DFT results

ordered Sn$_{0.25}$Ge$_{0.25}$Si$_{0.5}$O$_2$ (space group C2), -2% biaxial strain parallel to (010) / r²SCAN / length of lattice vector a: 6.972 angstrom / lattice parameter b: 7.154 angstrom / unit-cell edge length c: 7.040 angstrom / mass density: 3.551 g/cm^3 / average nearest-neighbor distance ⟨d$_{NN}$⟩: 1.660 angstrom / distance from silicon to the closest atom in its first coordination shell: 1.622 angstrom
Sr$_3$Ti$_2$NbO$_9$ (strontium titanium niobium oxide) (space group P4/mmm) / SevenNet-l3i5 (machine-learned potential) / mean atomic volume: 12.8 Å³ per atom